DFT results

ordered ZnS₀.₈Se₀.₂ (R3m) (under 3 GPa) was studied in PBE+D4, where its CBM effective mass equals 0.17 mₑ.
fluorite-type SiO2 (Fm-3m) was studied in DFT-LDA (remark: doubtful: it includes the strain energy of another functional's geometry), where its ΔHf equals -2.04 eV per atom. When SiO2 (alpha, P3121) is measured, the formation enthalpy is -910.94 kJ/mol (298 K).
Within HSE06@PBE, a 2D slab of As₂S₃ is found to have a theoretical bandgap energy of 1.70 eV.
α-SnO (biaxial ε∥ = -1.5%, (001) plane) was studied in TPSS, where its mean density of states in a window of roughly ±0.2 eV centred on EF equals 0.056 states/eV per atom.
Sc₃AlIn₂N₆ (C2/m) was studied in PET-OMAD-S (machine-learned potential), where its mean atomic volume equals 11.2 Å³/atom.
InBAsSb (R3m) was studied in PBE+D3(BJ), where its ΔHf equals 0.26 eV per atom.
ordered Sn₀.₅Si₀.₅O₂ (Cmmm) ([100]–[001] shear strain: +5.4%) was studied in CHGNet 0.3.0 (machine-learned potential), where its energy difference ΔE with respect to the unstrained lattice equals 12.71 meV per atom and its shear component of the stress tensor equals 7.665 GPa.
A 2D slab of ordered W₀.₅Mo₀.₅O₃ (ε_biax = +1.5% in plane) was studied in LAK (remark: doubtful), where its EA equals 7.79 eV.
Within TPSS, Sn₂Ge₅C (P3m1) is found to have a theoretical bandgap energy of 0.00 eV.
Ga₃Sc₂AlPN₅ (P3) was studied in HSE, where its theoretical bandgap energy equals 3.45 eV.
CaSrHf₂O₆ (P4/mmm) was studied in MACE-MPA-0+D3(BJ) (machine-learned potential), where its mean atomic volume equals 13.8 Å³/atom.
Within GGA-PBE, Fe3P2O10 (C2/m) (+2% uniaxial strain along [100]) is found to have a mean atomic volume of 11.7 Å³/atom.
GeSb₂S₂Te₂ (R3m) was studied in rev-vdW-DF2, where its mean atomic volume equals 26.3 Å³/atom.
Within GGA-PBE, Cu₂CdZnO₄ (Cm) is found to have a magnetic moment per atom of 0.15 Bohr magnetons per atom.
Nb2AlC MAX phase (P63/mmc) (at 3 GPa) was studied in r²SCAN, where its mean atomic volume equals 14.3 Å³/atom.
Within GGA-PBE, RuCoNiSi₆ (P3m1) (+2% axial strain in the [112̄0] direction) is found to have an average Poisson strain of -0.641 %.
SnSSe (C2/m) was studied in r²SCAN+D3(BJ), where its ΔHf equals -0.51 eV per atom.
Within GGA-PBEsol, Nb₂Se₅ (Pmm2) is found to have a mean atomic volume of 25.5 Å³/atom.
Hf₂ZrMoN₄ (P6̄m2) (ordered P6̄m2 structure with 14% unlike-atom pairs) was studied in GGA-PBE, where its theoretical bandgap energy equals 0.00 eV.
HfVS₄ (P3̄m1) (-3.6% equibiaxial strain in (0001), other strain components zero) was studied in rev-vdW-DF2 (remark: doubtful), where its magnetic moment per atom equals 0.14 Bohr magnetons per atom.
AuScSe₂ (P3m1) (biaxial ε∥ = +2.4%, (112̄0) plane) was studied in PET-OMAD-S (machine-learned potential), where its energy difference ΔE with respect to the unstrained lattice equals 2.858 meV per atom and its direction-averaged in-plane stress σip (positive for tension) equals 0.770 GPa.
Within r²SCAN+rVV10, Pb₃Ge₂Sn (P3m1) (remark: doubtful: it includes the strain energy of another functional's geometry) is found to have a ΔHf of 0.21 eV per atom.
Within SevenNet-0+D3(BJ) (machine-learned potential), LaScBi2O6 (R3) (remark: doubtful: the cell is unstable against strain in DFT) is found to have a B0 of 85 GPa.
Within r²SCAN, CuGaOTe (R3m) (under 2 GPa) is found to have a mean density of states in a window of roughly ±0.2 eV centred on EF of 0.371 states/eV per atom.